DFT results

Calculations on V3 W5 in Im-3m (-1.5% (110) biaxial strain) with HSE06 yield a mean density of states in a window of roughly ±0.2 eV centred on EF of 0.469 states/eV per atom, a strain energy of 5.563 meV per atom and an average in-plane stress (tensile positive) of -5.153 GPa.
With HSEsol+SOC, we obtain for Ru3 Ta1 in P63/mmc a mean density of states in a window of roughly ±0.2 eV centred on EF of 0.738 states/eV per atom.
Calculations on Au7 Rh1 in Fm-3m (same cell size and shape as Ir7Rh) with MS2 yield a mean density of states in a window of roughly ±0.2 eV centred on EF of 0.445 states/eV per atom.
Calculations on Pd1 V2 in P4/nmm (under 4 GPa) with r2SCAN yield a mean density of states in a window of roughly ±0.2 eV centred on EF of 0.849 states/eV per atom.
Calculations on Cu4 In1 Mg1 in F-43m with HSE06 yield a mean density of states in a window of roughly ±0.2 eV centred on EF of 0.393 states/eV per atom.
With PBEsol, we obtain for Ge1 Rh4 Si1 Ti2 in Cmmm a mean density of states in a window of roughly ±0.2 eV centred on EF of 0.469 states/eV per atom.
With optB86b-vdW, we obtain for Hf5W in P4/mmm a mean density of states in a window of roughly ±0.2 eV centred on EF of 1.484 states/eV per atom.
Calculations on Cu3 Nb1 in P4/mmm with BEEF-vdW yield a mean density of states in a window of roughly ±0.2 eV centred on EF of 0.555 states/eV per atom, a Fermi-surface average of vF of 4.980 10⁵ m/s, a Voigt–Reuss–Hill shear modulus of 49.38 GPa, a VRH-averaged elastic modulus E of 132.0 GPa, a C11 of 217.4 GPa and a C12 of 83.93 GPa.
With r²SCAN+rVV10, we obtain for Ag2 Ca1 Sn1 in Fm-3m a mean density of states in a window of roughly ±0.2 eV centred on EF of 0.207 states/eV per atom.
With MVS, we obtain for Cr1 Pt1 S2 in R-3m a mean density of states in a window of roughly ±0.2 eV centred on EF of 0.753 states/eV per atom, a Fermi-surface average of vF of 3.448 10⁵ m/s, a spin polarization near the Fermi level of 35.11 % and a max. atomic spin moment ms of 2.117 μ_B.
With N12, we obtain for In1 Pb1 Ti6 in Pm-3 a mean density of states in a window of roughly ±0.2 eV centred on EF of 1.568 states/eV per atom.
With WC, we obtain for TiAgCu in I4mm (on the lattice of ZrAgCu) a mean density of states in a window of roughly ±0.2 eV centred on EF of 0.594 states/eV per atom, a Fermi-surface average of vF of 2.676 10⁵ m/s, a spin polarization near the Fermi level of 25.90 % and a max. atomic spin moment ms of 0.464 μ_B.
With WC, we obtain for Sn1 Ta1 in P213 a mean density of states in a window of roughly ±0.2 eV centred on EF of 0.377 states/eV per atom.
Calculations on Co2HfSi2 in I4/mmm with TM yield a mean density of states in a window of roughly ±0.2 eV centred on EF of 0.447 states/eV per atom.
With r²SCAN+SOC, we obtain for Ta3 W2 Zr1 in P4/mmm (under uniaxial strain of +2% in the [001] direction) a mean density of states in a window of roughly ±0.2 eV centred on EF of 0.906 states/eV per atom, a strain energy of 3.885 meV per atom and a stress along the uniaxial loading direction (positive for tension) of 3.521 GPa.
With HISS+SOC, we obtain for Ag1 Pd1 Zr4 in Cmmm a mean density of states in a window of roughly ±0.2 eV centred on EF of 0.354 states/eV per atom.